Simulation summary

compound & space group & system & observed & theory & remark & surface energy per unit area [J m-2] \\
\hline
InGaAl2N4 & I-4 & (100) surface, 11.4 Å film & - & r2SCAN+D3(BJ)-ATM & - & 3.04 \\
IrO2 & P42/mnm & (110) surface, 9.5 Å film & - & PBEsol & - & 1.72 \\
CoAgAl4 & R-3m & (11-20) surface, 8.3 Å film & - & r2SCAN & doubtful: it includes the strain energy of another functional's geometry & 1.33 \\
HgTe (100) surface & I-4m2, tetragonal & 5.9 Å thin film & - & PET-OMat-S (machine-learned potential) & - & 0.08 \\
PtCuAl4 (110) surface & Cmme, orthorhombic & 4.4 Å thin film & - & PBE & doubtful: it includes the strain energy of another functional's geometry & 1.17 \\
Al2O3 (11-20) surface & R3m, rhombohedral & 7.5 Å thin film & Al2O3 (phase not stated): mean surface energy = 0.905 J/m² (polycrystal) & MACE-MPA-0 (machine-learned potential) & - & 1.42 \\
PtNiGe2 (100) surface & Pmn21, orthorhombic & 5.4 Å thin film & - & PBE & doubtful: it includes the strain energy of another functional's geometry & 1.24 \\
CuPt-ordered GaAlAs2 & R3m & (11-20) surface, 12.2 Å film & - & r2SCAN & - & 0.79 \\
CsKBr2 & R-3m & (11-20) surface, 9.9 Å film & - & PBE+D3(BJ) & doubtful: it includes the strain energy of another functional's geometry & 0.27 \\
TaVO5 (010) surface & P21/m, monoclinic & 3.7 Å thin film & - & PET-OMat-S+D3(BJ) (machine-learned potential) & - & 0.65 \\
YPbPS (110) surface & P4/mmm, tetragonal & 11.5 Å thin film & - & PBEsol & - & 0.54 \\
Cs4CdAsP (11-20) surface & R3m, rhombohedral & 6.2 Å thin film & - & r2SCAN & - & 0.18 \\